First-principles data

When La(Hf) in cubic hafnium(IV) nitride (site fraction 1/12) is calculated with HSE, the theoretical gap between the highest occupied and lowest unoccupied levels is 0.000 eV.
When Cl(C) (site 1 of 2) in graphite (carbon) (P63/mmc) (site fraction 1/48) is calculated with rVV10, the theoretical gap between the highest occupied and lowest unoccupied levels is 0.000 eV.